Simulation summary

[HSE06 on r2SCAN+rVV10 geometries] Ca-substituted anatase TiO₂ with 1 Ca on the Ti sublattice and 1 vacancy on the O sublattice per 8 f.u., lowest arrangement found, stress-free (remark: the same calculation in r2SCAN+rVV10 missed its lab check; the anatase cell is probably only metastable; these methods wrongly put other TiO2 phases below rutile): total energy with respect to the rutile phase = -100.5 meV per formula unit
[rev-vdW-DF2//r2SCAN+rVV10] bare Cu(111), reaction [C4H8S]H* + RuO4 → [C4H8S]ORuO2(OH)* at a full inhibitor layer of butanethiol (bound by BuSH → C4H9S* + ½ H2; 6.1 per nm²), 1.48 nm² cell (remark: not checked against measurements): reaction energy to the adsorbed products, relative to the separated reactants = -0.93 eV